monolayer of MoS2, then modified (S replaced by 2 O: 5.7 per nm²), recoil ejection of SO2 from the surface, surface-normal impulse toward the vacuum on all of SO₂, linked to the slab by 2 S–O bonds, its S located 0.71 Å below the uppermost atom, 1.40 nm² cell at 0 K | r2SCAN molecular dynamics (remark: not checked against measurements) | estimated outward translational kinetic energy of emitted SO₃ far from the surface, given a recoil of 5.921 eV 2.83 eV